Calculated properties

LiSrBiS<sub>3</sub> [P2<sub>1</sub>/m] by DFT-r2SCAN -> nearest neighbours (Li–S) 2.39 Å, nearest neighbours (Bi–S) 2.80 Å, nearest neighbours (Sr–S) 3.04 Å
KCuHF<sub>6</sub> [P1] by DFT-r2SCAN -> nearest neighbours (H–F) 1.07 Å, nearest neighbours (Cu–F) 1.76 Å, nearest neighbours (K–F) 2.67 Å
Ta<sub>4</sub>W<sub>3</sub>Mo [Pmmm] by DFT-r2SCAN -> nearest neighbours (Ta–Mo) 2.78 Å, nearest neighbours (Ta–W) 2.79 Å
Sc<sub>3</sub>Co<sub>2</sub>Zn [P4/mmm] by DFT-r2SCAN -> nearest neighbours (Sc–Co) 2.70 Å, nearest neighbours (Sc–Zn) 2.90 Å